DFT results

Compound	Space group	System	Functional	Remark	Result
reactant complex of the gas-phase protolysis WH2Cp2 + HI → WHCp2I + H2	-	spin singlet	PW6B95-D3(BJ)//ωB97X-D3(BJ)	not checked against measurements	H(298 K) − ΣH(free reactants, 298 K) -32.3 kJ mol⁻¹
Cs5Cd2Tl11	Amm2	structure optimized with r2SCAN, axes chosen so that b > c > a	DFT (PBEsol)	-	a-axis ρ₀λ figure of merit in the constant-mean-free-path approximation 24.4 ×10⁻¹⁶ Ω m²; b-axis ρ₀λ figure of merit in the constant-mean-free-path approximation 189 ×10⁻¹⁶ Ω m²; resistivity–mean free path product for transport along c, constant-λ approximation 324 ×10⁻¹⁶ Ω m²; ρ0λ from the directionally averaged conductivity in the constant-mean-free-path approximation 60.8 ×10⁻¹⁶ Ω m²
SiO2 on Si(001)	-	Si dangling bond (backed by three Si, a model of the Pb1 centre) with added Br near the interface, 0.7 Å into the Si from interface 2	r2SCAN meta-GGA	one site in one model; shallow levels aren't counted; a lower structure may be missing	single stable charge state over the full range of EF in the Si gap 0.00 e
[Sn(NO3)(OH)3(H2O)2] (solvent: water)	-	octahedral, singlet, ligand bound by 1 O; ligand, in any protonation state: nitrate	ωB97M-V/SMD//B3LYP-D4 with no outer waters	-	orbital energy of the HOMO -10.845 eV; lowest unoccupied MO energy (orbital may be spatially diffuse) 0.169 eV; implicit solvation energy -171.5 kJ mol⁻¹; net dipole moment 15.32 D
electron-induced dipolar dissociation of gaseous SeHI into H⁻ and SeI⁺	-	-	CCSD(T)//ωB97X-D3(BJ)	not checked against measurements	0 K thermochemical limit for the reaction 10.99 eV
bond scission step SiH4* → SiH3* + H* on the Co/Si-terminated (100) facet of CoSi decorated with Co adatoms at 20.5 nm⁻²	-	in-plane cell area 1.17 nm²	harmonic transition-state theory on optB88-vdW//rev-vdW-DF2	the same calculation in rev-vdW-DF2 missed its lab check on clean surfaces' barriers; the barrier may be too low, as DFT didn't follow the whole path	log₁₀ of the surface reaction probability per collision from the gas phase at 300 °C 0.0
gaseous Ru(allyl)2(CO)	-	name: bis(allyl)(carbonyl)ruthenium	ωB97M-V without VV10//ωB97X-D3(BJ)	not checked against measurements	isotropic static electronic polarizability 18.1 Å3
surface reaction CHCHCHO_ads → CCHCHO_ads + H_ads on single-crystal Cu(111)	-	-	r2SCAN+rVV10//rev-vdW-DF2	the same calculation in rev-vdW-DF2 missed its lab check	Ea from the adsorbed reactant 0.99 eV